Task: estimate the EAM (force field) result for NiCu2Al (I-4m2) (remark: without LO-TO splitting).
Answer: maximum zone-center phonon frequency (no LO-TO splitting) 303 cm-1

Task: estimate the PET-MAD-S 1.6 (machine-learned potential) result for HgBi2 (P-3m1) (remark: without LO-TO splitting).
Answer: maximum zone-center phonon frequency (no LO-TO splitting) 114 cm-1

Task: estimate the EAM (force field) result for Zr4PtCu (P4/mmm) (remark: without LO-TO splitting).
Answer: maximum zone-center phonon frequency (no LO-TO splitting) 204 cm-1

Q: What does GGA-PBEsol give for monoclinic AlNaSe₂ (C2/m) (remark: without LO-TO splitting)?
A: The maximum zone-center phonon frequency (no LO-TO splitting) is 428 cm-1.

Q: What does GGA-PBEsol give for rhombohedral AlGa₈Pd₆ (R-3) (remark: without LO-TO splitting)?
A: The maximum zone-center phonon frequency (no LO-TO splitting) is 317 cm-1.

Q: What does SevenNet-l3i5 (machine-learned potential) give for trigonal PbLaSbO₆ (P312) (remark: without LO-TO splitting)?
A: The maximum zone-center phonon frequency (no LO-TO splitting) is 612 cm-1.

Task: estimate the GGA-PBEsol result for Pb3CdS4 (Imm2) (remark: without LO-TO splitting).
Answer: maximum zone-center phonon frequency (no LO-TO splitting) 254 cm-1

Q: What does SevenNet-l3i5 (machine-learned potential) give for Au8Sb (I4/mmm) (remark: without LO-TO splitting)?
A: The maximum zone-center phonon frequency (no LO-TO splitting) is 105 cm-1.

Task: estimate the PET-OMat-S (machine-learned potential) result for orthorhombic NiCoFe (Pnma) (remark: without LO-TO splitting).
Answer: maximum zone-center phonon frequency (no LO-TO splitting) 291 cm-1

Q: What does r²SCAN give for hexagonal NbHfCS (P-6m2) (remark: without LO-TO splitting)?
A: The maximum zone-center phonon frequency (no LO-TO splitting) is 627 cm-1.

Task: estimate the PET-MAD-S 1.6 (machine-learned potential) result for rhombohedral PdIr₂Y₄ (R-3m) (remark: without LO-TO splitting).
Answer: maximum zone-center phonon frequency (no LO-TO splitting) 181 cm-1

Q: What does GGA-PBEsol give for orthorhombic Al₂PdFe₂B₂ (Cmmm) (remark: without LO-TO splitting)?
A: The maximum zone-center phonon frequency (no LO-TO splitting) is 890 cm-1.

Q: What does MACE-MPA-0+D3(BJ) (machine-learned potential) give for monoclinic LuHOSe (P2₁/m) (remark: without LO-TO splitting)?
A: The maximum zone-center phonon frequency (no LO-TO splitting) is 3227 cm-1.

Q: What does SevenNet-l3i5+D3(BJ) (machine-learned potential) give for monoclinic InSbS (Cm) (remark: without LO-TO splitting)?
A: The maximum zone-center phonon frequency (no LO-TO splitting) is 277 cm-1.

Task: estimate the MACE-MPA-0 (machine-learned potential) result for orthorhombic Zr₆N₂O (Pnnm) (remark: without LO-TO splitting).
Answer: maximum zone-center phonon frequency (no LO-TO splitting) 468 cm-1

Q: What does r²SCAN give for orthorhombic Ga₅AgCa₂ (Cmcm) (remark: without LO-TO splitting)?
A: The maximum zone-center phonon frequency (no LO-TO splitting) is 231 cm-1.